| Crystal | Symmetry | Case | Theory | Remark | Result |
|---|---|---|---|---|---|
| Cd2Bi | P6/mmm, hexagonal | - | DFT (PBE) | - | density 8.906 g/cm³; mean distance to the nearest neighbour 3.092 Å; lattice constant a 5.052 Å; lattice constant c 3.659 Å; mean distance from the Cd site to its 11 nearest neighbours 3.339 Å |
| Sc5In3N8 | Pmm2 | +0.8% uniaxial strain along [010] | DFT (PBE) | doubtful | hole mass (harmonic mean over directions) 0.657 m_e |